## orthorhombic ZrNi<sub>5</sub> (Cmmm), ε_[010] = -0.8%, uniaxial
DFT (r2SCAN) results
frequency of the lowest Γ-point optical mode (negative values denote imaginary frequencies): 132.6 cm⁻¹

## rhombohedral Hg<sub>7</sub>S<sub>3</sub>SeTe<sub>3</sub> (R3m)
DFT (PBEsol) results
frequency of the lowest Γ-point optical mode (negative values denote imaginary frequencies): 12.45 cm⁻¹

## orthorhombic Cu<sub>2</sub>HgSnSe<sub>2</sub>Te<sub>2</sub> (Fmm2)
DFT (r2SCAN) results
frequency of the lowest Γ-point optical mode (negative values denote imaginary frequencies): 31.74 cm⁻¹

## InCrO2 (R-3m), +0.5% biaxial strain in the (11-20) plane
hybrid DFT (HSE06) results
frequency of the lowest Γ-point optical mode (negative values denote imaginary frequencies): 69.84 cm⁻¹

## WRu2Ni (I4/mmm)
hybrid DFT (HSE06) results
frequency of the lowest Γ-point optical mode (negative values denote imaginary frequencies): 134.8 cm⁻¹

## tetragonal Ga<sub>6</sub>P<sub>2</sub>As<sub>3</sub>Sb (P-4m2), +2% biaxial strain parallel to (001)
DFT (r2SCAN) results
frequency of the lowest Γ-point optical mode (negative values denote imaginary frequencies): 52.18 cm⁻¹

## orthorhombic Be<sub>2</sub>PN<sub>3</sub> (Cmc2<sub>1</sub>), pressure: 10 GPa
DFT (r2SCAN) results
frequency of the lowest Γ-point optical mode (negative values denote imaginary frequencies): 333.3 cm⁻¹
mean clamped-ion dielectric constant: 4.329
long-wavelength index of refraction (isotropic average): 2.081

## Li₂LuYSe₄ (P2/m), in the Li₂LaYSe₄ lattice
DFT (r2SCAN) results
frequency of the lowest Γ-point optical mode (negative values denote imaginary frequencies): 52.03 cm⁻¹
mean clamped-ion dielectric constant: 5.767
long-wavelength index of refraction (isotropic average): 2.401